{"formula": "zircon lutetium vanadate (110) surface", "case": "4.9 Å slab", "xc": "PBEsol", "electron affinity [eV]": 4.67}
{"formula": "BiSbBr6", "sg": "R3, no. 146", "case": "two-dimensional crystal, 1L", "xc": "optB88-vdW", "electron affinity [eV]": 4.67}
{"formula": "Al2GaN3 (11-20) surface", "sg": "P3m1, no. 156", "case": "4.7 Å slab", "xc": "PBEsol", "electron affinity [eV]": 3.88}
{"formula": "SnCdSb2 (11-20) surface", "sg": "R3m, no. 160", "case": "4.6 Å slab", "xc": "r2SCAN", "electron affinity [eV]": 4.25}
{"formula": "LiO4I", "sg": "I41/a, no. 88", "case": "two-dimensional crystal, 1L", "xc": "PBEsol+D3(BJ)", "electron affinity [eV]": 5.72}
{"formula": "BiSb3S3Te3", "sg": "Cm, no. 8", "case": "two-dimensional crystal, 1L", "xc": "LDA", "remark": "doubtful", "electron affinity [eV]": 4.71}
{"formula": "ordered Mg0.5Zn0.5O (11-20) surface", "sg": "R3m, no. 160", "case": "8.2 Å slab", "xc": "HSE06@PBE", "electron affinity [eV]": 3.41}
{"formula": "ordered Sr0.5Ba0.5H2 (101) surface", "sg": "P4/mmm, no. 123", "case": "14.1 Å slab", "xc": "HSEsol", "electron affinity [eV]": 2.67}
{"formula": "α-Sn", "sg": "Fd-3m", "case": "(110) surface, 7.0 Å film, hydrogen-capped", "xc": "rVV10", "electron affinity [eV]": 4.19}
{"formula": "GaAlN2", "sg": "P3m1", "case": "(11-20) surface, 7.9 Å film", "xc": "revPBE", "electron affinity [eV]": 3.20}
{"formula": "hexagonal caesium magnesium chloride (11-20) surface", "sg": "P63/mmc, no. 194", "case": "11.2 Å slab", "xc": "AM05", "electron affinity [eV]": 1.52}
{"formula": "ordered In0.5Al0.5P0.5Sb0.5 (11-20) surface", "sg": "P3m1, no. 156", "case": "6.4 Å slab", "xc": "PBE+D3", "electron affinity [eV]": 4.45}
{"formula": "CdHgZnTe3", "sg": "Cm", "case": "(010) surface, 9.2 Å film", "xc": "PBEsol", "electron affinity [eV]": 4.13}
{"formula": "InGaPAs", "sg": "P3m1", "case": "(11-20) surface, 6.2 Å film", "xc": "r²SCAN+D3(BJ)", "electron affinity [eV]": 4.31}
{"formula": "LiP5 (100) surface", "sg": "Pna21, no. 33", "case": "15.8 Å slab", "xc": "HSE06", "remark": "doubtful: the cells may differ in a second way, such as a distortion that only some of them made, so their differences needn't come from the stated change", "electron affinity [eV]": 3.49}
{"formula": "zinc-blende AlP", "sg": "F-43m", "case": "(110) surface, 11.6 Å film", "xc": "PBE", "electron affinity [eV]": 4.45}